First-principles data

compound; symmetry; system; theory; remark; result
NbMoSe3Te; P3m1, trigonal; -; DFT-LDA; -; N(E) within ~0.4 eV of E_F 0.482 states/eV per atom
TaWS3Se; P3m1; Te substituting for Se (next to 3 W), 1 in 6; r²SCAN+D3(BJ); -; N(E) within ~0.4 eV of E_F 0.327 states/eV per atom
SrAl2Si2; P-3m1, trigonal; neutral interstitial Sr, 30 atoms/cell; LAK; -; N(E) within ~0.4 eV of E_F 0.160 states/eV per atom
Ru2Cl3Br3; Amm2, orthorhombic; S at the Br position (site 1 of 2), doped with 16.7% sulfur; r²SCAN+rVV10; doubtful: the average over energy may be far from the value at the Fermi level itself, and can even change the other way; N(E) within ~0.4 eV of E_F 0.619 states/eV per atom
FeAl2B6; C2/m, monoclinic; -; DFT (PBE); -; "N(E) within ~0.4 eV of E_F 0.241 states/eV per atom; spin polarization near E_F -20.14 %; maximum atom-resolved spin moment 2.045 Bohr magnetons"
AlIn; P4/mmm, tetragonal; -; DFT (PBE); -; N(E) within ~0.4 eV of E_F 0.425 states/eV per atom
alpha-Zr(10-10); -; t_film = 11.0 Å; r2SCAN meta-GGA; -; N(E) within ~0.4 eV of E_F 1.239 states/eV per atom
MnFe2NiB2; Fmm2, orthorhombic; Cu at the Mn position, substituted fraction x = 1/6; optB88-vdW; -; "N(E) within ~0.4 eV of E_F 0.745 states/eV per atom; spin polarization near E_F 1.91 %; total spin magnetic moment of the cell 30.11 Bohr magnetons; maximum atom-resolved spin moment 2.084 Bohr magnetons"
NiAl3; Cmmm, orthorhombic; -; r²SCAN+rVV10; -; N(E) within ~0.4 eV of E_F 0.393 states/eV per atom
YAg2; I4/mmm, tetragonal; Sc at the Y position, substituted fraction x = 1/9; DFT-LDA; -; N(E) within ~0.4 eV of E_F 0.395 states/eV per atom
Al4N2SbP; Pm, monoclinic; -; PBE+D3; -; N(E) within ~0.4 eV of E_F 0.128 states/eV per atom
IrTe2; C2/m, monoclinic; +0.75% biaxial strain in the (11-20) plane; r²SCAN+rVV10; -; N(E) within ~0.4 eV of E_F 0.509 states/eV per atom
In2GaSe4; -; neutral Se vacancy (next to 1 Ga) in a sheet, 28 atoms/cell; PW91; -; N(E) within ~0.4 eV of E_F 0.197 states/eV per atom
Hf4SeS3Te4; P3m1, trigonal; -; r²SCAN+rVV10; -; N(E) within ~0.4 eV of E_F 0.161 states/eV per atom
costibite CoSbS; -; Fe at the Co position, substituted fraction x = 1/8; DFT (PBEsol); doubtful; N(E) within ~0.4 eV of E_F 0.306 states/eV per atom
CdSn5O6; Pmm2; -; rVV10; -; N(E) within ~0.4 eV of E_F 0.124 states/eV per atom
Ba4ScSbTa2O12; P4/mmm; -; r2SCAN meta-GGA; -; N(E) within ~0.4 eV of E_F 0.129 states/eV per atom
MoTaS2Se2; P-6m2, hexagonal; I at the S position, substituted fraction x = 1/8; DFT-LDA; -; N(E) within ~0.4 eV of E_F 0.275 states/eV per atom
Fe6GaBi; P-6m2; -; r2SCAN meta-GGA; -; "N(E) within ~0.4 eV of E_F 0.506 states/eV per atom; spin polarization near E_F -31.28 %; maximum atom-resolved spin moment 2.671 Bohr magnetons"
TaV2N3; P-6m2; -; DFT (PBEsol); -; N(E) within ~0.4 eV of E_F 0.169 states/eV per atom
LaPd2Ge2; I4/mmm, tetragonal; -; LAK; -; N(E) within ~0.4 eV of E_F 0.514 states/eV per atom
MnB2; P6/mmm; Co substituting for Mn, 1 in 8; DFT (PBE); -; "N(E) within ~0.4 eV of E_F 0.304 states/eV per atom; spin polarization near E_F 28.67 %; total spin magnetic moment of the cell 2.01 Bohr magnetons; maximum atom-resolved spin moment 2.482 Bohr magnetons"
B2 IrAl; Pm-3m; Zn substituting for Al, 1 in 16; r2SCAN meta-GGA; -; N(E) within ~0.4 eV of E_F 0.163 states/eV per atom
Ca3Au3PSb2; P-6, hexagonal; -; DFT-LDA; -; N(E) within ~0.4 eV of E_F 0.124 states/eV per atom
TiHfCN; R3m, rhombohedral; neutral Hf vacancy, 28 atoms/cell; DFT-LDA; -; N(E) within ~0.4 eV of E_F 0.206 states/eV per atom
WSnSe4; P-6m2; Sb substituting for Se (next to 3 W), 25% Sb; rev-vdW-DF2; doubtful: the average over energy may be far from the value at the Fermi level itself, and can even change the other way; N(E) within ~0.4 eV of E_F 0.381 states/eV per atom
BeTiB; P-6m2, hexagonal; -; DFT (PBEsol); -; N(E) within ~0.4 eV of E_F 0.428 states/eV per atom
Hf2InC MAX phase; -; -; DFT-LDA; -; N(E) within ~0.4 eV of E_F 0.274 states/eV per atom
Ti2NbN3; P-3m1, trigonal; C at the N position (next to 6 Ti), substituted fraction x = 1/12; DFT (PBE); -; N(E) within ~0.4 eV of E_F 0.422 states/eV per atom
GaAlAsBi; R3m, rhombohedral; -; PBE+D3; -; N(E) within ~0.4 eV of E_F 0.085 states/eV per atom
WC-type NbN; P-6m2, hexagonal; C at the N position, -0.5% biaxial strain in the (0001) plane, 1/27 doping; DFT (PBE); -; N(E) within ~0.4 eV of E_F 0.164 states/eV per atom
ZrPbSi3Ge5; Imm2, orthorhombic; -; DFT (PBE); -; N(E) within ~0.4 eV of E_F 0.312 states/eV per atom